First-principles data

| crystal | case | theory | remark | result |
|---|---|---|---|---|
| reaction Rh(C2H4)2(acac)* → Rh(CH3C(O)CHC(CH2)O)(C2H4)2* + H* on Rh(211) precovered with 7.9 O per nm² | 1.78 nm² cell, acac: acetylacetonate | harmonic transition-state theory on r2SCAN+rVV10//rev-vdW-DF2 | the same calculation in rev-vdW-DF2 missed its lab check on clean surfaces' barriers; the surface itself rearranges; any barrier to entering the layer is left out; the slab's lower magnetic state isn't used; may be too fast, as any rise to the separated fragments isn't counted | log10 of the reaction probability per collision from the gas (300 °C, if the layer doesn't block it) -1.2 |
| surface dissociation step TiF₄* + * → TiF₃* + F* on Si/Ti-terminated Ti₅Si₃(0001) | - | harmonic transition-state theory on RPBE//rev-vdW-DF2 | the saddle has no imaginary mode on a rigid slab; the program warned about an electronic state | log10 of the reaction probability per collision from the gas (300 °C) 0.0 |
| reaction Ru(PhEt)(chd)* → Ru(cyclo[C(CHCH3)CHCHCHCHCH])(chd)* + H* on Ru(0001) precovered with 7.5 CO per nm² | 1.59 nm² cell, PhEt: ethylbenzene, chd: 1,3-cyclohexadiene | harmonic transition-state theory on RPBE//rev-vdW-DF2 | the barrier may be too high, as the path starts above the reactants' lowest state; any barrier to entering the layer is left out; may be too fast, as any rise to the separated fragments isn't counted | log10 of the reaction probability per collision from the gas (300 °C, if the layer doesn't block it) -29.3 |
| the reaction Ti(N(CH3)2)2Cl2* → Ti(CH3NCH2)(N(CH3)2)Cl2* + H* on Al-terminated Al3Ti(110) precovered with 2.9 N(CH3)2 per nm² | 1.4 nm² cell | harmonic transition-state theory on optB88-vdW//rev-vdW-DF2 | the same calculation in rev-vdW-DF2 missed its lab check on clean surfaces' barriers; the program warned about an electronic state; the layer rearranges into a higher form than its reference, and a lower one may exist; may be too fast, as any rise to the separated fragments isn't counted | log10 of the reaction probability per collision from the gas (300 °C, if the layer doesn't block it) -12.0 |
| elementary step CH₃CH₂OH* → CH₃CHOH* + H* on the Ir(111) surface precovered by 2.5 Me-amd nm⁻² | 1.61 nm² cell, Me-amd: N,N'-dimethylacetamidinate | harmonic transition-state theory on optB88-vdW//rev-vdW-DF2 | the same calculation in rev-vdW-DF2 missed its lab check on clean surfaces' barriers; any barrier to entering the layer is left out | log10 of the reaction probability per collision from the gas (300 °C, if the layer doesn't block it) -3.3 |
| SiCl₄* → SiCl₃* + Cl* on I-precovered, Si-terminated tetragonal MoSi₂(112) (5.6 I/nm²) | simulation cell of 1.24 nm² in the surface plane | harmonic transition-state theory on r2SCAN+rVV10//rev-vdW-DF2 | the same calculation in rev-vdW-DF2 missed its lab check on clean surfaces' barriers; the barrier may be too high, as the path starts above the reactants' lowest state; the surface itself rearranges; the layer rearranges into a higher form than its reference, and a lower one may exist; the search may have missed a lower arrangement of the layer; may be too fast, as any rise to the separated fragments isn't counted | log10 of the reaction probability per collision from the gas (300 °C, if the layer doesn't block it) -22.5 |
| reaction Al(N(CH3)2)3* → Al(N(CH3)2)2* + N(CH3)2* on Al-terminated θ-CuAl2(001) precovered with 2.2 dmap per nm² | 1.83 nm² cell, dmap: 1-dimethylamino-2-propoxide | harmonic transition-state theory on r2SCAN+rVV10//rev-vdW-DF2 | the same calculation in rev-vdW-DF2 missed its lab check on clean surfaces' barriers; the surface itself rearranges; the layer rearranges into a higher form than its reference, and a lower one may exist; any barrier to entering the layer is left out; may be too fast, as any rise to the separated fragments isn't counted | log10 of the reaction probability per collision from the gas (300 °C, if the layer doesn't block it) -9.0 |
| reaction Co(iPr-dad)2* → Co(iPr-dad)* + iPr-dad* on Si-terminated CoSi2(111) precovered with 5.4 Cl per nm² | 1.49 nm² cell, iPr-dad: 1,4-diisopropyl-1,4-diazabutadiene | harmonic transition-state theory on RPBE//rev-vdW-DF2 | DFT didn't follow the whole path; may be too fast, as any rise to the separated fragments isn't counted | log10 of the reaction probability per collision from the gas (300 °C, if the layer doesn't block it) -26.4 |
| the reaction Ni(acac)2* → Ni(acac)* + acac* on Ni/Si-terminated NiSi(111) precovered with 5.2 Cl per nm² | 1.54 nm² cell, acac: acetylacetonate | harmonic transition-state theory on RPBE//rev-vdW-DF2 | the layer rearranges into a higher form than its reference, and a lower one may exist; the search may have missed a lower arrangement of the layer; a lower path may have been missed; any barrier to entering the layer is left out; the saddle is mainly another motion than the bond's breaking; may be too fast, as any rise to the separated fragments isn't counted; DFT didn't follow the whole path | log10 of the reaction probability per collision from the gas (300 °C, if the layer doesn't block it) -25.9 |
| reaction SiH₃Cl* → SiH₃* + Cl* on Ni-terminated δ-Ni₂Si(100) (axes b < a < c) precovered with 2.9 CH₂CHCH₂ per nm² | simulation cell of 1.05 nm² in the surface plane | harmonic transition-state theory on RPBE//rev-vdW-DF2 | the barrier may be too high, as the path starts above the reactants' lowest state; the layer rearranges into a higher form than its reference, and a lower one may exist; the barrier may be too low, as DFT didn't follow the whole path | log10 of the reaction probability per collision from the gas (300 °C, if the layer doesn't block it) -13.9 |
| Si₃H₈* dissociation to SiH₃SiHSiH₃* + H* on the (110) face of Si-terminated Mo₃Si carrying 3.7 N(CH₃)₂ per nm² | simulation cell of 1.35 nm² in the surface plane | harmonic transition-state theory on rev-vdW-DF2 | this method missed its lab check on clean surfaces' barriers; the layer rearranges into a higher form than its reference, and a lower one may exist; the search may have missed a lower arrangement of the layer | log10 of the reaction probability per collision from the gas (300 °C, if the layer doesn't block it) 0.0 |
| reaction Co(tmeda)Cl2* → Co(tmeda)Cl* + Cl* on Co/Si-terminated CoSi(100) precovered with 5.1 CH3 per nm² | 1.56 nm² cell, tmeda: tetramethylethylenediamine | harmonic transition-state theory on RPBE//rev-vdW-DF2 | the barrier may be too high, as the path starts above the reactants' lowest state; may be too fast, as any rise to the separated fragments isn't counted | log10 of the reaction probability per collision from the gas (300 °C, if the layer doesn't block it) -21.9 |
| reaction AlH3(N(CH3)3)* → AlH3* + N(CH3)3* on Al-terminated Al3Ta(110) precovered with 7.2 Cl per nm² | simulation cell of 1.4 nm² in the surface plane | harmonic transition-state theory on rev-vdW-DF2 | this method missed its lab check on clean surfaces' barriers; the layer has a lower arrangement that the search missed; the surface itself rearranges; may include a further rebuilding of the surface; may be too fast, as any rise to the separated fragments isn't counted; further bonds break past the saddle | log10 of the reaction probability per collision from the gas (300 °C, if the layer doesn't block it) -1.2 |
| (CH₃)₂NNH₂* → N(CH₃)₂* + NH₂* on CH₂CHCHCH₂-precovered Mo(110) (1.8 CH₂CHCHCH₂/nm²) | simulation cell of 1.12 nm² in the surface plane | harmonic transition-state theory on optB88-vdW//rev-vdW-DF2 | the same calculation in rev-vdW-DF2 missed its lab check on clean surfaces' barriers; the layer has a lower arrangement that the search missed; any barrier to entering the layer is left out; may be too fast, as any rise to the separated fragments isn't counted | log10 of the reaction probability per collision from the gas (300 °C, if the layer doesn't block it) 0.0 |
| RuCl₂(CO)₃* → RuCl₂(CO)₂* + CO* step on a mixed Ru/Si-terminated CsCl-type RuSi(110) slab carrying 14.4 extra Si atoms per nm² | simulation cell of 0.97 nm² in the surface plane | harmonic transition-state theory on optB88-vdW//rev-vdW-DF2 | the same calculation in rev-vdW-DF2 missed its lab check on clean surfaces' barriers; the barrier may be too high, as the path starts above the reactants' lowest state; only an estimate, as no saddle converged; may be too fast, as any rise to the separated fragments isn't counted | log10 of the reaction probability per collision from the gas (300 °C) 0.0 |
| reaction RuCp2* → Ru(cyclo[CCHCHCHCH])(Cp)* + H* on Al-terminated RuAl(100) precovered with 16.1 H per nm² | simulation cell of 1.61 nm² in the surface plane | harmonic transition-state theory on RPBE//rev-vdW-DF2 | the barrier may be too high, as the path starts above the reactants' lowest state; the barrier may be too low, as DFT didn't follow the whole path; any barrier to entering the layer is left out; may be too fast, as any rise to the separated fragments isn't counted | log10 of the reaction probability per collision from the gas (300 °C, if the layer doesn't block it) -7.8 |
| surface reaction SiH₃N(CH₃)₂(a) → N(CH₃)₂(a) + SiH₃(a) on Si-terminated NbSi₂(10-12) with Cl preadsorbed at 9.1 atoms nm⁻² | simulation cell of 1.53 nm² in the surface plane | harmonic transition-state theory on r2SCAN+rVV10//rev-vdW-DF2 | the same calculation in rev-vdW-DF2 missed its lab check on clean surfaces' barriers; the layer has a lower arrangement that the search missed; the surface itself rearranges; the layer rearranges into a higher form than its reference, and a lower one may exist; the search may have missed a lower arrangement of the layer; may include a further rebuilding of the surface; may be too fast, as any rise to the separated fragments isn't counted | log10 of the reaction probability per collision from the gas (300 °C, if the layer doesn't block it) -14.1 |
| Cl transfer to the surface (SiHCl₃* → SiHCl₂* + Cl*) on the Si-terminated TaSi₂(10-12) slab with a preadsorbed I layer of 6.5 atoms nm⁻² | simulation cell of 1.53 nm² in the surface plane | harmonic transition-state theory on RPBE//rev-vdW-DF2 | the surface itself rearranges; the layer rearranges into a higher form than its reference, and a lower one may exist; the search may have missed a lower arrangement of the layer | log10 of the reaction probability per collision from the gas (300 °C, if the layer doesn't block it) -40.2 |
| the reaction AlI3* → AlI2* + I* on Al/Ni-terminated NiAl(110) precovered with 3.7 (Cp) per nm² | 1.64 nm² cell | harmonic transition-state theory on rev-vdW-DF2 | this method missed its lab check on clean surfaces' barriers; the barrier may be too high, as the path starts above the reactants' lowest state; the saddle has no imaginary mode on a rigid slab; any barrier to entering the layer is left out; may be too fast, as any rise to the separated fragments isn't counted | log10 of the reaction probability per collision from the gas (300 °C, if the layer doesn't block it) -6.6 |
| the reaction Ti(CH3)Cl3* → Ti(CH2)Cl3* + H* on Si-terminated C54-TiSi2(111) precovered with 17.6 Ti per nm² | 1.36 nm² cell | harmonic transition-state theory on rev-vdW-DF2 | this method missed its lab check on clean surfaces' barriers; the program warned about an electronic state; may be too fast, as any rise to the separated fragments isn't counted | log10 of the reaction probability per collision from the gas (300 °C) 0.0 |
| W(C₆H₆)₂* → W(C₆H₆)* + C₆H₆* on Si-terminated tetragonal WSi₂(112) | - | harmonic transition-state theory on r2SCAN+rVV10//rev-vdW-DF2 | the same calculation in rev-vdW-DF2 missed its lab check on barriers; the path may rise further; the barrier may be far too high, as the path may not begin at the reactant's lowest pose; only an estimate, as no saddle converged | log10 of the reaction probability per collision from the gas (300 °C) -10.4 |